Relaxed structures from a DFT study of a free-standing (10-10) film of 4 cation layers cut from hexagonal (P-3m1) La2O3; indexed on a 3.9 × 3.9 × 6.1 Å cell, 2×1 cell, with 5 H2O taken up on each face per 48 Å² cell

They can include metastable forms, forms that only their symmetry keeps from distorting, and reference structures, such as a clean host or a free molecule. Many lattices were held, and may come from another functional. Learned potentials proposed many of the starting structures, and made any amorphous part.

A film (20 H, 16 La and 34 O atoms), relaxed in r2SCAN+rVV10:
70
Lattice="7.8549 0 0 0 6.0785 0 0 0 31.2" pbc="T T F"
H 3.12 3.483 6.982
H 4.699 3.5 6.985
O 3.914 2.923 7.142
H 1.969 5.466 7.107
H 5.875 5.558 7.233
O 1.937 4.728 7.724
O 5.839 4.74 7.741
H 0.383 1.292 8.119
H 3.958 1.396 8.363
O 7.684 0.98 8.84
O 3.831 0.841 9.146
H 2.034 2.317 9.098
H 6.053 2.32 9.096
La 7.823 4.662 9.27
La 3.911 4.514 9.358
O 1.885 2.922 9.835
O 5.89 2.913 9.846
H 2.192 0.441 9.896
H 5.715 0.461 9.874
O 1.872 5.984 10.647
O 5.945 5.99 10.643
La -0.001 1.725 11.374
La 3.943 1.644 11.615
O 7.852 4.061 11.576
O 3.928 3.995 11.652
O 1.912 2.183 12.738
O 5.948 2.179 12.739
La 1.933 4.632 12.794
La 5.922 4.623 12.802
O 3.93 0.127 13.791
O 7.853 6.022 13.969
La 1.958 1.509 14.971
La 5.895 1.491 15.009
O 1.991 3.949 15.037
O 5.866 3.926 15.047
O 3.9 2.131 16.162
O 0.025 2.154 16.152
La 3.933 4.57 16.227
La 7.85 4.589 16.19
O 5.893 0.057 17.229
O 1.961 5.953 17.407
La 3.958 1.447 18.405
La 7.825 1.456 18.396
O 3.98 3.897 18.461
O 7.799 3.901 18.46
O 1.963 2.084 19.546
O 5.894 2.019 19.621
La 1.948 4.435 19.584
La 5.892 4.355 19.824
O 4.018 0.095 20.551
O 7.802 0.089 20.556
H 0.175 5.618 21.325
H 3.7 5.638 21.303
O 0.001 3.167 21.352
O 4.006 3.156 21.362
La 1.979 1.565 21.84
La 5.923 1.417 21.928
H 3.857 3.761 22.1
H 7.693 3.759 22.103
O 2.06 5.237 22.054
O 6.061 5.099 22.357
H 1.932 4.682 22.836
H 5.508 4.787 23.078
O 0.051 1.339 23.457
O 3.954 1.351 23.473
H 0.014 0.521 23.965
H 3.922 0.612 24.09
O 1.975 3.154 24.058
H 1.19 2.577 24.213
H 2.769 2.595 24.218

A film (20 H, 16 La and 34 O atoms), relaxed in r2SCAN+rVV10:
70
Lattice="7.8549 0 0 0 6.0785 0 0 0 31.6" pbc="T T F"
H 3.902 2.238 7.015
H 1.901 4.502 7.337
H 5.899 4.495 7.341
O 3.901 2.61 7.898
H 0.748 0.456 8.045
H 7.051 0.456 8.045
O 1.823 5.004 8.155
O 5.978 5.001 8.156
O 7.827 0.93 8.422
H 3.903 1.278 8.94
H 1.871 2.241 9.389
H 5.934 2.239 9.391
La 3.9 4.337 9.431
O 3.904 0.651 9.713
La 7.829 4.494 9.735
O 1.777 2.767 10.196
O 6.027 2.765 10.197
H 2.192 0.318 10.315
H 5.612 0.312 10.316
O 1.613 5.974 10.982
O 6.191 5.973 10.985
La 7.828 1.635 11.931
La 3.91 1.654 11.946
O 3.905 4.028 11.862
O 7.831 3.968 12.063
O 1.983 2.192 13.135
O 5.825 2.19 13.133
La 1.962 4.621 13.13
La 5.848 4.614 13.135
O 3.905 0.037 14.201
O 7.832 0.104 14.222
La 1.934 1.514 15.354
La 5.875 1.5 15.384
O 1.939 3.973 15.403
O 5.871 3.952 15.412
O 0 2.165 16.53
O 3.881 2.157 16.519
La 3.909 4.592 16.566
La 7.827 4.597 16.566
O 5.87 0.075 17.606
O 1.94 5.985 17.765
La 3.936 1.472 18.767
La 7.805 1.475 18.77
O 3.954 3.921 18.819
O 7.783 3.926 18.819
O 1.943 2.107 19.914
O 5.872 2.048 19.986
La 1.935 4.457 19.951
La 5.866 4.383 20.179
O 3.998 0.119 20.914
O 7.783 0.113 20.921
O 3.982 3.185 21.723
O 7.838 3.192 21.714
H 0.147 5.638 21.69
H 3.682 5.665 21.668
La 1.957 1.589 22.208
La 5.901 1.446 22.291
O 2.045 5.262 22.422
H 3.83 3.789 22.461
H 7.672 3.784 22.464
O 6.042 5.126 22.714
H 1.914 4.707 23.204
H 5.484 4.814 23.433
O 0.027 1.367 23.823
O 3.935 1.383 23.838
H 7.843 0.55 24.331
O 1.952 3.181 24.428
H 3.905 0.648 24.458
H 1.167 2.603 24.58
H 2.747 2.622 24.585

A film (20 H, 16 La and 34 O atoms), relaxed in r2SCAN+rVV10:
70
Lattice="7.8549 0 0 0 6.0785 0 0 0 31.2" pbc="T T F"
H 3.041 3.454 6.982
H 4.621 3.471 6.982
O 3.836 2.894 7.139
H 1.891 5.432 7.105
H 5.801 5.527 7.234
O 1.861 4.696 7.725
O 5.764 4.709 7.741
H 0.311 1.263 8.123
H 3.882 1.367 8.36
O 7.608 0.952 8.841
O 3.754 0.812 9.143
H 1.961 2.29 9.099
H 5.977 2.292 9.096
La 7.747 4.634 9.27
La 3.837 4.485 9.357
O 1.81 2.894 9.837
O 5.814 2.882 9.847
H 2.117 0.413 9.896
H 5.64 0.433 9.875
O 1.797 5.958 10.648
O 5.868 5.963 10.644
La 7.779 1.697 11.373
La 3.868 1.616 11.615
O 7.776 4.034 11.576
O 3.854 3.968 11.652
O 1.836 2.156 12.738
O 5.873 2.152 12.74
La 1.858 4.605 12.794
La 5.846 4.596 12.803
O 3.855 0.103 13.788
O 7.778 5.993 13.973
La 1.884 1.483 14.971
La 5.82 1.463 15.011
O 1.917 3.922 15.039
O 5.79 3.898 15.05
O 3.825 2.1 16.165
O 7.806 2.126 16.154
La 3.858 4.54 16.234
La 7.776 4.56 16.194
O 5.819 0.029 17.234
O 1.886 5.919 17.417
La 3.884 1.418 18.411
La 7.75 1.427 18.401
O 3.906 3.866 18.466
O 7.723 3.87 18.465
O 5.82 1.989 19.629
O 1.888 2.054 19.552
La 1.874 4.406 19.59
La 5.818 4.326 19.831
O 3.944 0.066 20.557
O 7.729 0.061 20.562
H 0.101 5.589 21.331
H 3.625 5.61 21.308
O 3.932 3.129 21.369
O 7.783 3.139 21.358
La 1.906 1.535 21.846
La 5.85 1.39 21.935
H 3.777 3.734 22.105
H 7.621 3.73 22.11
O 1.99 5.208 22.061
O 5.989 5.072 22.361
H 1.861 4.654 22.843
H 5.427 4.76 23.076
O 3.881 1.324 23.481
O 7.834 1.313 23.465
H 7.797 0.497 23.976
H 3.85 0.588 24.1
O 1.906 3.129 24.059
H 1.121 2.553 24.216
H 2.7 2.569 24.218

A film (20 H, 16 La and 34 O atoms), relaxed in r2SCAN+rVV10:
70
Lattice="7.8549 0 0 0 6.0785 0 0 0 31.2" pbc="T T F"
H 5.844 5.101 6.989
H 2.02 2.714 7.099
H 2.047 5.237 7.074
O 2.108 1.745 7.189
H 1.277 1.436 7.64
O 2.026 4.565 7.766
O 5.907 4.617 7.817
H 7.123 1.07 8.187
H 3.494 1.165 8.343
O 0.048 0.942 8.739
O 4 0.844 9.113
H 1.979 2.382 9.093
H 5.795 2.351 9.104
La 3.962 4.503 9.326
La 0.025 4.603 9.283
H 5.712 0.449 9.872
H 2.145 0.463 9.886
O 1.964 2.873 9.927
O 5.937 2.875 9.902
O 1.848 5.976 10.617
O 5.959 5.973 10.63
La 7.848 1.693 11.398
La 3.912 1.648 11.588
O 3.926 4.012 11.633
O 7.85 4.035 11.584
O 1.916 2.167 12.738
O 5.924 2.173 12.74
La 1.936 4.613 12.791
La 5.91 4.626 12.79
O 3.92 0.103 13.805
O 7.85 6.036 13.936
La 1.954 1.485 15.003
La 5.886 1.503 14.97
O 1.978 3.924 15.038
O 5.864 3.946 15.032
O 7.824 2.149 16.147
O 3.945 2.133 16.156
La -0.001 4.585 16.184
La 3.915 4.571 16.216
O 1.955 0.053 17.226
O 5.887 5.954 17.4
La 3.888 1.449 18.399
La 0.021 1.456 18.391
O 0.047 3.902 18.451
O 3.868 3.899 18.454
O 5.883 2.086 19.54
O 1.952 2.022 19.615
La 5.897 4.438 19.577
La 1.955 4.359 19.815
O 0.044 0.092 20.55
O 3.826 0.098 20.546
O 7.845 3.171 21.345
H 4.147 5.642 21.297
H 7.671 5.621 21.318
O 3.841 3.162 21.355
La 5.868 1.569 21.834
La 1.924 1.422 21.922
O 5.785 5.243 22.047
H 0.154 3.763 22.095
H 3.99 3.765 22.093
O 1.782 5.104 22.351
H 5.914 4.688 22.829
H 2.34 4.792 23.07
O 7.796 1.346 23.452
O 3.892 1.362 23.469
H 7.833 0.529 23.961
O 5.875 3.162 24.048
H 3.923 0.626 24.089
H 5.08 2.605 24.211
H 6.659 2.584 24.203

A film (20 H, 16 La and 34 O atoms), relaxed in r2SCAN+rVV10:
70
Lattice="7.8549 0 0 0 6.0785 0 0 0 31.2" pbc="T T F"
H 3.263 3.535 6.985
H 4.843 3.52 6.983
O 4.049 2.96 7.143
H 5.991 5.502 7.106
H 2.084 5.591 7.226
O 2.121 4.775 7.738
O 6.024 4.764 7.723
H 7.572 1.329 8.123
H 4.007 1.433 8.36
O 0.276 1.018 8.841
O 4.137 0.879 9.142
H 1.908 2.359 9.095
H 5.922 2.352 9.098
La 0.138 4.699 9.268
La 4.048 4.552 9.357
O 2.071 2.951 9.846
O 6.074 2.957 9.834
H 2.246 0.505 9.874
H 5.77 0.473 9.893
O 2.019 6.028 10.639
O 6.09 6.019 10.647
La 0.1 1.762 11.373
La 4.034 1.682 11.614
O 0.108 4.099 11.575
O 4.036 4.033 11.652
O 2.015 2.221 12.741
O 6.052 2.217 12.735
La 2.042 4.67 12.796
La 6.03 4.661 12.8
O 4.029 0.168 13.789
O 0.104 6.059 13.971
La 2.061 1.546 14.974
La 5.998 1.529 15.007
O 2.095 3.987 15.037
O 5.969 3.963 15.049
O 0.128 2.191 16.154
O 4.004 2.167 16.165
La 0.099 4.626 16.193
La 4.037 4.607 16.232
O 5.995 0.095 17.231
O 2.063 5.987 17.413
La 0.071 1.493 18.4
La 4.061 1.484 18.409
O 0.046 3.937 18.464
O 4.082 3.934 18.465
O 2.064 2.12 19.551
O 5.996 2.056 19.627
La 2.051 4.472 19.588
La 5.994 4.391 19.831
O 0.049 0.126 20.562
O 4.123 0.132 20.557
H 0.279 5.655 21.33
H 3.801 5.675 21.308
O 0.103 3.205 21.358
O 4.107 3.195 21.368
La 2.082 1.603 21.845
La 6.026 1.455 21.935
H 3.957 3.799 22.105
H 7.795 3.796 22.109
O 2.164 5.276 22.058
O 6.165 5.137 22.364
H 2.038 4.721 22.841
H 5.606 4.826 23.082
O 0.155 1.381 23.465
O 4.059 1.394 23.482
H 0.118 0.565 23.976
H 4.028 0.659 24.103
O 2.085 3.195 24.057
H 1.299 2.621 24.217
H 2.879 2.635 24.216
